Calculated properties

Formula	Space group	Case	Method	Remark	Result
HgSbP	Cm, no. 8	under uniaxial strain of +1.6% in the [010] direction, other dimensions fixed	r2SCAN meta-GGA	-	density of states within about 0.2 eV of the Fermi level 0.077 states/eV per atom
WTlOBr₄	C2/m, no. 12	(100) plane strained biaxially by +0.8%	optB88-vdW	-	density of states within about 0.2 eV of the Fermi level 0.888 states/eV per atom
Ni₃SnN	Pm3̄m, no. 221	(111) plane strained biaxially by -3%	DFT-LDA	-	density of states within about 0.2 eV of the Fermi level 0.703 states/eV per atom
CaPt₂Sn	P4/mmm, no. 123	-	DFT (PBEsol)	-	density of states within about 0.2 eV of the Fermi level 0.456 states/eV per atom; mean Fermi velocity 6.814 10⁵ m/s; Drude plasma energy (mean over directions) 6.372 eV; Drude plasma energy (in the basal plane) 5.732 eV; Drude plasma energy (along c) 7.491 eV; resistivity times mean free path, ρλ (mean over directions) 10.46 10⁻¹⁶ Ω m²
VNi₂Zn	P4/mmm, no. 123	-	vdW-DF-cx	-	density of states within about 0.2 eV of the Fermi level 0.659 states/eV per atom; mean Fermi velocity 3.718 10⁵ m/s
Ta7Mo	Cmmm	-2.4% biaxial strain in the (010) plane, other dimensions held	optPBE-vdW	-	density of states within about 0.2 eV of the Fermi level 1.150 states/eV per atom; energy relative to the unstrained cell 30.38 meV/atom; mean in-plane stress, positive in tension -11.88 GPa
V2Al3	C2/m	-	TASK	-	density of states within about 0.2 eV of the Fermi level 0.309 states/eV per atom
BaY2Si6	R-3m	-	HSE06 hybrid DFT	doubtful	density of states within about 0.2 eV of the Fermi level 0.456 states/eV per atom
RhY	Pm3̄m, no. 221	using the RhIn cell parameters	optB88-vdW	doubtful	density of states within about 0.2 eV of the Fermi level 0.355 states/eV per atom; mean Fermi velocity 3.998 10⁵ m/s
Cu₃Co	R3̄m, no. 166	-	optB86b-vdW	-	density of states within about 0.2 eV of the Fermi level 0.826 states/eV per atom; mean Fermi velocity 3.262 10⁵ m/s; spin polarisation near the Fermi level -55.87 %; largest spin moment on one atom 1.390 μB
CdO	Fm3̄m, no. 225	uniaxial strain ε = -2.4% along [001]	WC	-	density of states within about 0.2 eV of the Fermi level 0.175 states/eV per atom; mean Fermi velocity 2.331 10⁵ m/s
Y₂RhPd	Fm3̄m, no. 225	-	optB88-vdW	-	density of states within about 0.2 eV of the Fermi level 0.532 states/eV per atom; mean Fermi velocity 6.371 10⁵ m/s
AgGe₂SiP₄	Fmm2, no. 42	-	SOGGA	-	density of states within about 0.2 eV of the Fermi level 0.164 states/eV per atom
Cd₄Zn₂Al	I4/mmm, no. 139	-	vdW-DF-cx	doubtful: it relaxed to a cell whose proportions differ from the given one's by over 8%	density of states within about 0.2 eV of the Fermi level 0.312 states/eV per atom
VPdNi₂Ge₂	P4mm, no. 99	at 10 GPa	r²SCAN+SOC	-	density of states within about 0.2 eV of the Fermi level 0.807 states/eV per atom
IrAuIn₂	Fm3̄m, no. 225	-	M06-SX	-	density of states within about 0.2 eV of the Fermi level 0.281 states/eV per atom; mean Fermi velocity 12.21 10⁵ m/s